DFT results

* SrInAlTe4 (P4/nbm): r²SCAN energy of formation -0.97 eV/atom
* monoclinic Al18In17SiP36 (Pm, no. 6): r²SCANh energy of formation -0.55 eV/atom
* CuCrTeO6 (P42nm): r²SCAN+U energy of formation -1.35 eV/atom
* hexagonal Y3SiN2 (P6_3/mmc, no. 194): r²SCAN+rVV10 energy of formation -1.51 eV/atom
* trigonal MoVC (P3m1, no. 156), NM calculation: r²SCAN energy of formation -0.36 eV/atom
* orthorhombic AlMg28Cu2SbO32 (Cmmm, no. 65): r²SCANh energy of formation -2.73 eV/atom
* orthorhombic HgTb4S2 (Cmcm, no. 63): r²SCAN energy of formation -1.53 eV/atom
* rhombohedral InAg3Ca4 (R-3m, no. 166): DFT-LDA energy of formation -0.38 eV/atom
* monoclinic CrCuP2Se6 (C2, no. 5): r²SCAN energy of formation -0.34 eV/atom
* cubic TiAcO3 (Pm-3m, no. 221): r²SCAN energy of formation -3.50 eV/atom
* monoclinic PtGe2Si21O48 (C2, no. 5): r²SCAN energy of formation -2.75 eV/atom
* monoclinic ZrNa2Se3 (C2/m, no. 12): r²SCAN+rVV10 energy of formation -1.54 eV/atom
* monoclinic ZrK2Te3 (P2_1/c, no. 14): r²SCAN energy of formation -1.22 eV/atom
* NdScO3 (Pnma): r²SCAN energy of formation -3.79 eV/atom
* trigonal RhMn2Te6 (P-31m, no. 162): r²SCAN energy of formation -0.40 eV/atom
* cubic WS7F48 (Im-3m, no. 229): r²SCAN+rVV10 energy of formation -2.05 eV/atom
* monoclinic GaCaF5 (C2/c, no. 15): r²SCAN energy of formation -3.48 eV/atom
* monoclinic ZnIr3La6 (P2_1/m, no. 11): r²SCAN energy of formation -0.64 eV/atom
* monoclinic RhAgS2 (P2_1/m, no. 11): r²SCAN+D4 energy of formation -0.46 eV/atom
* trigonal Ag2HfP2O8 (P-3, no. 147), NM calculation: r²SCANh energy of formation -2.31 eV/atom
* orthorhombic InCa2N (Cmcm, no. 63): r²SCAN energy of formation -0.84 eV/atom
* Ta3MoCo2 (Fmm2): r²SCAN energy of formation -0.12 eV/atom
* monoclinic V4SnO12 (C2, no. 5): r²SCAN energy of formation -2.33 eV/atom
* monoclinic In2CdCu2Se5 (Cm, no. 8): r²SCAN+rVV10 energy of formation -0.56 eV/atom
* monoclinic Mo2AlNaO8 (C2/c, no. 15): r²SCAN+rVV10 energy of formation -2.44 eV/atom
* monoclinic NbTlOI4 (C2, no. 5): optB86b-vdW energy of formation -0.98 eV/atom
* Hf27BC26 (Fm-3m), no spin: r²SCAN energy of formation -1.06 eV/atom
* β-ZnCePO: r²SCAN energy of formation -2.05 eV/atom
* kesterite SnZnAg2Te4: r²SCAN+rVV10 energy of formation -0.23 eV/atom
* tetragonal Al2Os (I4/mmm, no. 139): r²SCAN-L energy of formation -0.59 eV/atom
* triclinic CuCe4Na4Rb7F24 (P1, no. 1): r²SCAN+U energy of formation -3.43 eV/atom
* monoclinic Pt5S4 (P2_1/c, no. 14): r²SCAN+rVV10 energy of formation -0.41 eV/atom